DFT results

W5Si3 [I4/mcm], +1.6% biaxial strain in the (110) plane, other dimensions held by DFT (r2SCAN) (remark: doubtful) → energy relative to the unstrained structure 14.60 meV atom⁻¹
Mg3Y4Sn [R-3m], -0.8% uniaxial strain along [11-20] by PET-OMAD-S (machine-learned potential) → energy relative to the unstrained structure 0.246 meV atom⁻¹, σ_uniaxial (tensile > 0) -0.382 GPa
AuNi2ZrHf [Cmmm], -1% isotropic strain within the (001) plane by DFT-PBEsol → energy relative to the unstrained structure 2.680 meV atom⁻¹, direction-averaged in-plane stress σ_ip (positive for tension) -2.441 GPa
MnCo2Ge [Fm-3m], +2% biaxial strain in the (111) plane by HISS (remark: doubtful) → energy relative to the unstrained structure 7.583 meV atom⁻¹, direction-averaged in-plane stress σ_ip (positive for tension) 4.464 GPa